Simulation summary

Crystal  Symmetry  Theory  Density of states within about 0.2 eV of the Fermi level [states/eV per atom]
hexagonal BaCu2Al  P63/mmc, No. 194  HSEsol  0.462